DFT results

[HSE06 hybrid DFT] In4Al3Sb4As3 (space group Imm2): calculated minimum direct band gap = 0.804 eV, directionally averaged hole effective mass (harmonic mean) = 0.138 m_0
[DD-PBE0] Al5GaN5As (space group P1), +2.4% biaxial strain in the (001) plane, other dimensions held: calculated minimum direct band gap = 1.991 eV
[HSE06 hybrid DFT] Hg2Zn2STe3 (space group R3m): calculated minimum direct band gap = 0.407 eV
[r2SCAN meta-GGA] CdBi2O6 (space group P-31m): calculated minimum direct band gap = 0.554 eV
[HSE06 hybrid DFT] C6H8Cl2N2Ni (space group P2/c): calculated minimum direct band gap = 3.741 eV
[revM11] K3TaSeTe3 (space group R3m), -1% axial strain in the [0001] direction: calculated minimum direct band gap = 6.294 eV
[r2SCANh] Mg3ZnGa2P2N8 (space group P1): calculated minimum direct band gap = 3.797 eV
[M11] Cu2SiSe3 (space group P21/c), +1.5% biaxial strain in the (001) plane, other dimensions held: calculated minimum direct band gap = 6.663 eV